Within BLYP, a (100) slab of LaIrGa3 (I4mm) (6.4 Å thick layer) (remark: doubtful: it includes the strain energy of another functional's geometry) is found to have an E_surf of 0.8 J m⁻². Within hybrid DFT (HSE06), Ca4PbTe5 (I4/mmm) is found to have a calculated minimum vertical band gap of 1.750 eV. Within hybrid DFT (HSE06), the (010) surface of K2CuNbSe4 (Fddd) (16.7 Å film) is found to have an ionization energy of 5.2 eV. A (0001) slab of La2Pd6P (R-3m) (11.3 Å thick layer) was studied in rev-vdW-DF2, where its WF equals 4.4 eV. Neutral V_{Hf} (next to 10 Cu, 2 Ga and 2 Hf) in Hf2Cu3Ga (Fmmm) (vs. pure elements, 36 atoms/cell) was studied in DFT-PBEsol, where its defect formation energy equals 2.7 eV. Within DFT (r2SCAN), Si3GeC2 (Cmc2_1) is found to have a polycrystalline longitudinal elastic wave velocity v_l of 9.361 km s⁻¹, a transverse sound velocity v_t of the polycrystalline aggregate of 5.849 km s⁻¹ and a Debye temperature Θ_D from the average sound velocity of 811.8 K. Within DFT (r2SCAN), the (110) surface of RuCuAl3 (I4mm) (4.4 Å film) (remark: doubtful) is found to have a DOS near E_F (about ±0.2 eV) of 0.460 states/eV per atom. Within HSEsol, the (010) surface of Rb2AgTaS4 (Fddd) (16.9 Å film) is found to have an ionization energy of 5.5 eV. Within WC, a neutral O interstitial in Co5NiSe8 (I-4m2) (28-atom cell) is found to have a DOS near E_F (about ±0.4 eV) of 0.698 states/eV per atom. A (010) slab of FePd5 (slab thickness of about 11 Å) was studied in DFT-PBEsol, where its DOS near E_F (about ±0.2 eV) equals 0.978 states/eV per atom, its spin polarisation in the vicinity of the Fermi level equals -26.11 % and its highest spin moment of any atom equals 3.359 μB. Ga_{Mn} in MnCo2Ge (Fm-3m) (1/8 substitution) was studied in DFT-PBEsol, where its DOS near E_F (about ±0.4 eV) equals 0.410 states/eV per atom, its net magnetic moment of the simulation cell (spin only) equals 36.01 μB and its highest spin moment of any atom equals 3.004 μB. Within PET-OMAD-S (machine-learned potential), S substituting for Se (4-fold site) in NaSe2 (I-42d) (1 in 32) is found to have a substitution energy of 0.0 eV. Within HISS, a (100) slab of Cs2PbCl2Br2 (I4/mmm) (11.2 Å thick layer) is found to have an ionization energy of 6.3 eV. Within hybrid DFT (HSE06), N_{O} in CrSnO2 (R-3m) (1/14 substitution) is found to have a DOS near E_F (about ±0.4 eV) of 0.082 states/eV per atom, a spin polarisation in the vicinity of the Fermi level of 1.55 % and a highest spin moment of any atom of 2.654 μB. InCrBF6 (P1) was studied in optB86b-vdW+U, where its highest spin moment of any atom equals 3.806 μB. MnPdS2 (R-3m) was studied in hybrid DFT (HSE06), where its calculated energy band gap equals 0.0 eV.